First-principles data

Mg14ZnNiO16 (space group P4/mmm, No. 123) was studied in r2SCAN+U and HSE06, where its static dielectric constant equals 10.3.
As measured, GaPO4 (P3121) has a static permittivity of 6.6 (along c, constant stress). Within DFT-r2SCAN, alpha-GaPO4 (space group P3121) is found to have a static dielectric constant of 5.6.
Ni6PdO8 (space group Fm-3m, No. 225) was studied in r2SCAN+U and HSE06, where its static dielectric constant equals 10.6.
Cu2SiSe3 (space group Cmc21, No. 36) was studied in DFT-r2SCAN, where its static dielectric constant equals 11.4.
Within DFT-r2SCAN, Ta2Ir2InSb (space group I-42d, No. 122) is found to have a static dielectric constant of 25.7.
NiCoFeO4 (space group Imma) was studied in r2SCAN+U and HSE06, where its static dielectric constant equals 9.9.
Within DFT-r2SCAN, Sr2CrN3 (space group P-1, No. 2) is found to have a static dielectric constant of 15.6.
Within DFT-r2SCAN, SrAgTeF (space group P4/nmm, No. 129) is found to have a static dielectric constant of 13.4.
BaGa4O7 (space group P63/m, No. 176) was studied in DFT-r2SCAN, where its static dielectric constant equals 10.8.
W3Te4Se2 (space group P3m1, No. 156) was studied in r2SCAN and r2SCAN+rVV10, where its static dielectric constant equals 13.6.
Within DFT-r2SCAN, orthorhombic inverse perovskite Ca3GeO (space group Pnma, No. 62) is found to have a static dielectric constant of 29.2.
Within r2SCAN and HSE06, Ba2TmRuO6 (space group Fm-3m, No. 225) is found to have a static dielectric constant of 24.2.
Ba3Mo2O8 (space group C2, No. 5) was studied in r2SCAN+U and HSE06, where its static dielectric constant equals 19.6.
stannite CuZn2GaSe4 (space group I-42m, No. 121) was studied in DFT-r2SCAN, where its static dielectric constant equals 10.4.
Sc3InS6 (space group R3, No. 146) was studied in DFT-r2SCAN, where its static dielectric constant equals 20.8.
BiFe2ScO6 (space group R3) was studied in r2SCAN+U and HSE06, where its static dielectric constant equals 30.9.